amorphous In-Ga oxide (In:Ga = 2:1), O atom (neighbours In at 2.02 Å (which has 5 O), In at 2.05 Å (5 O), In at 2.19 Å (6 O); 2.14 Å from the defect) at an O vacancy (charge +2; the missing O was bonded to 4 In; nearest metals In at 2.3 Å, In at 2.3 Å, In at 2.5 Å, In at 2.7 Å and Ga at 3.8 Å), 1 eV broadening, energy scale calibrated to ZnO's measured peak / r2SCAN with half a core hole (remark: such values missed their lab check; a learned potential made the glass) / O K-edge onset energy (σ = 0.25 Mb) 531.25 eV / O K-edge absorption centroid position in the 528–548 eV window 538.53 eV / 1st peak energy in O K-XANES (of 3 peaks) 533.3 eV / energy position of oxygen K-edge XANES peak 2 of 3 538.4 eV / O K-edge XANES peak position (peak 3 of 3) 547.2 eV
a-InGaZnO (In:Ga:Zn = 2:1:3), O atom (of a hydroxyl; neighbours Zn at 2.06 Å (which has 4 O), In at 2.28 Å (5 O), In at 2.38 Å (5 O); H at 0.981 Å; 0.98 Å from the defect) at interstitial H (charge +1; as a hydroxyl; nearest metals Zn at 2.4 Å, In at 2.7 Å, In at 2.7 Å, Zn at 2.9 Å and Zn at 3.0 Å), broadening of 1 eV, energy axis shifted so the ZnO peak matches experiment / LAK with a full core hole on r2SCAN geometries (remark: such values missed their lab check; a learned potential made the glass) / O K-edge onset energy (σ = 0.25 Mb) 533.49 eV / O K-edge absorption centroid position in the 528–548 eV window 539.06 eV / 1st peak energy in O K-XANES (of 2 peaks) 535.2 eV / energy position of oxygen K-edge XANES peak 2 of 2 538.0 eV
amorphous oxide of Ga and Zn in the atomic ratio 1:2, O atom (neighbours Ga at 1.88 Å (which has 4 O), Zn at 1.97 Å (4 O), Zn at 2.02 Å (4 O), Zn at 2.42 Å (5 O)), melt-quench model no. 7, without defects, 1 eV smearing, energy calibration from the experimental ZnO peak position / LAK with a full core hole on r2SCAN geometries (remark: such values missed their lab check; a learned potential made the glass) / O K-edge onset energy (σ = 0.25 Mb) 531.80 eV / O K-edge absorption centroid position in the 528–548 eV window 538.38 eV / 1st peak energy in O K-XANES (of 3 peaks) 533.8 eV / energy position of oxygen K-edge XANES peak 2 of 3 536.4 eV / O K-edge XANES peak position (peak 3 of 3) 540.4 eV
amorphous In-Ga-Zn oxide (In:Ga:Zn = 3:2:1), O atom (neighbours Ga at 1.83 Å (which has 4 O), Zn at 2.06 Å (4 O), In at 2.14 Å (5 O), Zn at 2.16 Å (5 O); 2.58 Å from the defect) at an O vacancy (charge +2; the missing O was bonded to 2 In and 1 Ga; nearest metals In at 2.2 Å, Ga at 2.3 Å, In at 2.6 Å, In at 3.0 Å and Ga at 3.4 Å), 1 eV broadening, energy scale calibrated to ZnO's measured peak / r2SCAN with a full core hole (remark: such values missed their lab check; a learned potential made the glass) / O K-edge onset energy (σ = 0.25 Mb) 532.00 eV / O K-edge absorption centroid position in the 528–548 eV window 538.49 eV / O K-edge NEXAFS peak energy (sole peak) 537.2 eV
amorphous InGaZnO4 of low density (5.24 g/cm³), O atom (neighbours Ga at 1.84 Å (which has 4 O), Ga at 1.88 Å (3 O), In at 2.07 Å (5 O); 2.97 Å from the defect) at an O vacancy (charge 0; the missing O was bonded to 1 In, 1 Ga and 1 Zn; nearest metals Ga at 1.5 Å, Zn at 1.7 Å, In at 2.3 Å, Zn at 3.0 Å and Zn at 3.2 Å), 1 eV broadening, energy scale calibrated to ZnO's measured peak / r2SCAN with half a core hole (remark: such values missed their lab check; a learned potential made the glass; the structure isn't a minimum in HSE06) / O K-edge onset energy (σ = 0.25 Mb) 532.15 eV / O K-edge absorption centroid position in the 528–548 eV window 539.01 eV / 1st peak energy in O K-XANES (of 3 peaks) 534.8 eV / energy position of oxygen K-edge XANES peak 2 of 3 538.2 eV / O K-edge XANES peak position (peak 3 of 3) 543.0 eV
amorphous oxide of In and Zn in the atomic ratio 1:5, O atom (neighbours Zn at 1.90 Å (which has 4 O), Zn at 1.93 Å (4 O), Zn at 1.95 Å (4 O), Zn at 1.97 Å (4 O)), melt-quench model no. 5, without defects, 1 eV smearing, energy calibration from the experimental ZnO peak position / r2SCAN with half a core hole (remark: such values missed their lab check; a learned potential made the glass) / O K-edge onset energy (σ = 0.25 Mb) 532.28 eV / O K-edge absorption centroid position in the 528–548 eV window 539.43 eV / 1st peak energy in O K-XANES (of 3 peaks) 537.1 eV / energy position of oxygen K-edge XANES peak 2 of 3 543.5 eV / O K-edge XANES peak position (peak 3 of 3) 546.8 eV
amorphous oxide of Ga and Zn in the atomic ratio 2:1, O atom (neighbours Ga at 1.86 Å (which has 4 O), Ga at 1.87 Å (4 O), Ga at 1.89 Å (5 O)), melt-quench model no. 5, without defects, 1 eV smearing, energy calibration from the experimental ZnO peak position / r2SCAN with half a core hole (remark: such values missed their lab check; a learned potential made the glass) / O K-edge onset energy (σ = 0.25 Mb) 533.43 eV / O K-edge absorption centroid position in the 528–548 eV window 539.69 eV / 1st peak energy in O K-XANES (of 2 peaks) 538.5 eV / energy position of oxygen K-edge XANES peak 2 of 2 540.2 eV
amorphous oxide of In and Ga in the atomic ratio 3:1, O atom (neighbours In at 2.09 Å (which has 5 O), In at 2.14 Å (6 O), In at 2.20 Å (6 O), In at 2.31 Å (6 O)), melt-quench model no. 8, without defects, 1 eV smearing, energy calibration from the experimental ZnO peak position / LAK with a full core hole on r2SCAN geometries (remark: such values missed their lab check; a learned potential made the glass) / O K-edge onset energy (σ = 0.25 Mb) 531.72 eV / O K-edge absorption centroid position in the 528–548 eV window 538.18 eV / 1st peak energy in O K-XANES (of 2 peaks) 533.5 eV / energy position of oxygen K-edge XANES peak 2 of 2 539.1 eV
amorphous In-Ga-Zn oxide (In:Ga:Zn = 1:3:6), O atom (neighbours Ga at 1.82 Å (which has 4 O), Zn at 2.00 Å (5 O), Zn at 2.01 Å (4 O), Zn at 2.41 Å (5 O)), defect-free, quenched sample 8, 1 eV broadening, energy scale calibrated to ZnO's measured peak / r2SCAN with half a core hole (remark: such values missed their lab check; a learned potential made the glass) / O K-edge onset energy (σ = 0.25 Mb) 532.17 eV / O K-edge absorption centroid position in the 528–548 eV window 539.05 eV / 1st peak energy in O K-XANES (of 4 peaks) 534.6 eV / energy position of oxygen K-edge XANES peak 2 of 4 538.2 eV / O K-edge XANES peak position (peak 3 of 4) 543.0 eV / O K-edge NEXAFS peak position (4th of 4) 545.5 eV
a-InGaZnO (In:Ga:Zn = 2:3:1), O atom (neighbours Ga at 1.85 Å (which has 4 O), In at 2.10 Å (6 O), In at 2.12 Å (5 O)), melt-quench model no. 4, without defects, 1 eV smearing, energy calibration from the experimental ZnO peak position / LAK with a full core hole on r2SCAN geometries (remark: such values missed their lab check; a learned potential made the glass) / O K-edge onset energy (σ = 0.25 Mb) 531.75 eV / O K-edge absorption centroid position in the 528–548 eV window 538.54 eV / 1st peak energy in O K-XANES (of 4 peaks) 533.1 eV / energy position of oxygen K-edge XANES peak 2 of 4 534.8 eV / O K-edge XANES peak position (peak 3 of 4) 537.8 eV / O K-edge NEXAFS peak position (4th of 4) 544.8 eV
Ga2O3 in the amorphous phase, O atom (neighbours Ga at 1.81 Å (which has 4 O), Ga at 1.86 Å (5 O), Ga at 2.15 Å (5 O)), melt-quench model no. 6, without defects, 1 eV smearing, energy calibration from the experimental ZnO peak position / r2SCAN with half a core hole (remark: such values missed their lab check; a learned potential made the glass) / O K-edge onset energy (σ = 0.25 Mb) 532.55 eV / O K-edge absorption centroid position in the 528–548 eV window 539.27 eV / 1st peak energy in O K-XANES (of 4 peaks) 534.6 eV / energy position of oxygen K-edge XANES peak 2 of 4 538.1 eV / O K-edge XANES peak position (peak 3 of 4) 540.2 eV / O K-edge NEXAFS peak position (4th of 4) 545.9 eV
a-InGaZnO (In:Ga:Zn = 2:1:2), O atom (neighbours Ga at 1.82 Å (which has 4 O), Ga at 1.87 Å (4 O), Zn at 2.01 Å (5 O)), melt-quench model no. 5, without defects, 1 eV smearing, energy calibration from the experimental ZnO peak position / r2SCAN with a full core hole (remark: such values missed their lab check; a learned potential made the glass) / O K-edge onset energy (σ = 0.25 Mb) 532.65 eV / O K-edge absorption centroid position in the 528–548 eV window 538.69 eV / 1st peak energy in O K-XANES (of 3 peaks) 535.2 eV / energy position of oxygen K-edge XANES peak 2 of 3 542.9 eV / O K-edge XANES peak position (peak 3 of 3) 544.7 eV
amorphous oxide of In and Ga in the atomic ratio 1:2, O atom (neighbours Ga at 1.92 Å (which has 4 O), In at 2.11 Å (5 O), In at 2.14 Å (6 O), Ga at 2.23 Å (6 O)), melt-quench model no. 2, without defects, 1 eV smearing, energy calibration from the experimental ZnO peak position / LAK with a full core hole on r2SCAN geometries (remark: such values missed their lab check; a learned potential made the glass) / O K-edge onset energy (σ = 0.25 Mb) 532.26 eV / O K-edge absorption centroid position in the 528–548 eV window 538.73 eV / 1st peak energy in O K-XANES (of 3 peaks) 533.8 eV / energy position of oxygen K-edge XANES peak 2 of 3 538.3 eV / O K-edge XANES peak position (peak 3 of 3) 545.0 eV
a-InGaZnO (In:Ga:Zn = 2:2:1), O atom (of a hydroxyl; neighbours Ga at 1.86 Å (which has 4 O), In at 2.09 Å (6 O); H at 1.034 Å; 1.03 Å from the defect) at interstitial H (charge +1; as a hydroxyl; nearest metals Ga at 2.5 Å, Ga at 2.5 Å, In at 2.6 Å, Ga at 2.7 Å and In at 3.1 Å), broadening of 1 eV, energy axis shifted so the ZnO peak matches experiment / r2SCAN with a full core hole (remark: such values missed their lab check; a learned potential made the glass) / O K-edge onset energy (σ = 0.25 Mb) 533.38 eV / O K-edge absorption centroid position in the 528–548 eV window 539.79 eV / 1st peak energy in O K-XANES (of 4 peaks) 534.7 eV / energy position of oxygen K-edge XANES peak 2 of 4 537.4 eV / O K-edge XANES peak position (peak 3 of 4) 540.3 eV / O K-edge NEXAFS peak position (4th of 4) 542.9 eV
amorphous In2O3, O atom (of those within 4 Å) whose 1s level changes most at an O vacancy (charge +2) / LAK with a full core hole on r2SCAN geometries (remark: such values missed their lab check; a learned potential made the glass; some sites aren't minima in HSE06; some sites include a lasting rearrangement of the glass) / mean of 29 site-resolved O K-edge NEXAFS onsets (threshold of 0.25 Mb, spectra broadened by 1 eV and calibrated to the experimental peak of ZnO) 531.13 eV / lower end of the range of oxygen K-edge onsets across 29 sites (defined at 0.25 Mb, 1 eV spectral broadening, energy axis calibrated with the measured ZnO peak) 530.49 eV / highest O K-edge XAS onset energy among 29 sites (at a cross section of 0.25 Mb, broadened by 1 eV, aligned to the experimental ZnO peak) 532.00 eV / O K-edge NEXAFS onset scatter (1σ, N = 29 sites) 0.38 eV / photon energy at which the O K-edge absorption cross-section rises to 0.25 Mb (mean of the 17 sites where the absorber is bonded to 3 In, 1 eV broadening, calibrated on the experimental ZnO peak) 531.05 eV / photon energy at which the O K-edge absorption cross-section rises to 0.25 Mb (mean of the 11 sites where the absorber is bonded to 4 In, 1 eV broadening, calibrated on the experimental ZnO peak) 531.21 eV
amorphous oxide of In and Ga in the atomic ratio 1:5, O atom (neighbours Ga at 1.82 Å (which has 4 O), Ga at 1.89 Å (5 O), In at 2.14 Å (6 O)), melt-quench model no. 6, without defects, 1 eV smearing, energy calibration from the experimental ZnO peak position / r2SCAN with a full core hole (remark: such values missed their lab check; a learned potential made the glass) / O K-edge onset energy (σ = 0.25 Mb) 532.39 eV / O K-edge absorption centroid position in the 528–548 eV window 538.83 eV / 1st peak energy in O K-XANES (of 4 peaks) 534.1 eV / energy position of oxygen K-edge XANES peak 2 of 4 536.3 eV / O K-edge XANES peak position (peak 3 of 4) 538.8 eV / O K-edge NEXAFS peak position (4th of 4) 541.5 eV
amorphous oxide of Ga and Zn in the atomic ratio 1:5, O atom (of a hydroxyl; neighbours Ga at 1.89 Å (which has 4 O), Zn at 1.96 Å (4 O); H at 0.988 Å; 0.99 Å from the defect) at interstitial H (charge +1; as a hydroxyl; nearest metals Ga at 2.3 Å, Zn at 2.6 Å, Ga at 2.7 Å, Zn at 2.9 Å and Zn at 3.1 Å), broadening of 1 eV, energy axis shifted so the ZnO peak matches experiment / LAK with a full core hole on r2SCAN geometries (remark: such values missed their lab check; a learned potential made the glass) / O K-edge onset energy (σ = 0.25 Mb) 533.95 eV / O K-edge absorption centroid position in the 528–548 eV window 539.50 eV / O K-edge NEXAFS peak energy (sole peak) 538.6 eV
amorphous In-Zn oxide (In:Zn = 1:1), O atom (neighbours In at 2.08 Å (which has 5 O), In at 2.12 Å (6 O), In at 2.12 Å (6 O)), defect-free, quenched sample 5, 1 eV broadening, energy scale calibrated to ZnO's measured peak / r2SCAN with half a core hole (remark: such values missed their lab check; a learned potential made the glass) / O K-edge onset energy (σ = 0.25 Mb) 531.03 eV / O K-edge absorption centroid position in the 528–548 eV window 537.96 eV / 1st peak energy in O K-XANES (of 2 peaks) 533.3 eV / energy position of oxygen K-edge XANES peak 2 of 2 537.0 eV
a-InGaZnO (In:Ga:Zn = 1:1:2), O atom (neighbours Ga at 1.82 Å (which has 4 O), Zn at 2.06 Å (4 O), Zn at 2.06 Å (4 O), Zn at 2.07 Å (4 O)), melt-quench model no. 7, without defects, 1 eV smearing, energy calibration from the experimental ZnO peak position / LAK with a full core hole on r2SCAN geometries (remark: such values missed their lab check; a learned potential made the glass) / O K-edge onset energy (σ = 0.25 Mb) 532.14 eV / O K-edge absorption centroid position in the 528–548 eV window 538.81 eV / 1st peak energy in O K-XANES (of 3 peaks) 534.8 eV / energy position of oxygen K-edge XANES peak 2 of 3 539.4 eV / O K-edge XANES peak position (peak 3 of 3) 543.9 eV
amorphous oxide of Ga and Zn in the atomic ratio 1:1, O atom (neighbours Ga at 1.83 Å (which has 4 O), Ga at 1.84 Å (4 O), Zn at 1.95 Å (4 O), Zn at 2.33 Å (5 O)), melt-quench model no. 6, without defects, 1 eV smearing, energy calibration from the experimental ZnO peak position / r2SCAN with half a core hole (remark: such values missed their lab check; a learned potential made the glass) / O K-edge onset energy (σ = 0.25 Mb) 533.10 eV / O K-edge absorption centroid position in the 528–548 eV window 539.56 eV / 1st peak energy in O K-XANES (of 2 peaks) 537.6 eV / energy position of oxygen K-edge XANES peak 2 of 2 542.3 eV
amorphous oxide of In and Zn in the atomic ratio 1:2, O atom (neighbours Zn at 1.97 Å (which has 4 O), Zn at 2.01 Å (4 O), In at 2.15 Å (6 O), Zn at 2.20 Å (4 O); 3.18 Å from the defect) at an O vacancy (charge 0; the missing O was bonded to 2 In and 2 Zn; nearest metals In at 1.7 Å, Zn at 2.1 Å, Zn at 2.4 Å, In at 2.6 Å and Zn at 3.2 Å), broadening of 1 eV, energy axis shifted so the ZnO peak matches experiment / r2SCAN with a full core hole (remark: such values missed their lab check; a learned potential made the glass; it may ionize in a larger cell) / O K-edge onset energy (σ = 0.25 Mb) 531.59 eV / O K-edge absorption centroid position in the 528–548 eV window 538.47 eV / 1st peak energy in O K-XANES (of 4 peaks) 533.0 eV / energy position of oxygen K-edge XANES peak 2 of 4 536.8 eV / O K-edge XANES peak position (peak 3 of 4) 539.0 eV / O K-edge NEXAFS peak position (4th of 4) 543.8 eV
a-InGaZnO (In:Ga:Zn = 3:1:1), O atom (neighbours Zn at 1.93 Å (which has 4 O), In at 2.08 Å (5 O), In at 2.09 Å (5 O)), melt-quench model no. 8, without defects, 1 eV smearing, energy calibration from the experimental ZnO peak position / r2SCAN with half a core hole (remark: such values missed their lab check; a learned potential made the glass) / O K-edge onset energy (σ = 0.25 Mb) 531.14 eV / O K-edge absorption centroid position in the 528–548 eV window 538.63 eV / 1st peak energy in O K-XANES (of 3 peaks) 534.0 eV / energy position of oxygen K-edge XANES peak 2 of 3 540.2 eV / O K-edge XANES peak position (peak 3 of 3) 545.6 eV
a-InGaZnO (In:Ga:Zn = 1:4:1), O atom (neighbours Ga at 1.84 Å (which has 4 O), Ga at 1.85 Å (4 O), Ga at 1.87 Å (4 O)), melt-quench model no. 3, without defects, 1 eV smearing, energy calibration from the experimental ZnO peak position / LAK with a full core hole on r2SCAN geometries (remark: such values missed their lab check; a learned potential made the glass) / O K-edge onset energy (σ = 0.25 Mb) 533.59 eV / O K-edge absorption centroid position in the 528–548 eV window 539.08 eV / 1st peak energy in O K-XANES (of 2 peaks) 535.5 eV / energy position of oxygen K-edge XANES peak 2 of 2 538.9 eV
amorphous oxide of Ga and Zn in the atomic ratio 5:1, O atom (neighbours Ga at 1.79 Å (which has 4 O), Ga at 1.81 Å (4 O)), melt-quench model no. 3, without defects, 1 eV smearing, energy calibration from the experimental ZnO peak position / r2SCAN with half a core hole (remark: such values missed their lab check; a learned potential made the glass) / O K-edge onset energy (σ = 0.25 Mb) 531.92 eV / O K-edge absorption centroid position in the 528–548 eV window 538.60 eV / 1st peak energy in O K-XANES (of 2 peaks) 534.6 eV / energy position of oxygen K-edge XANES peak 2 of 2 537.3 eV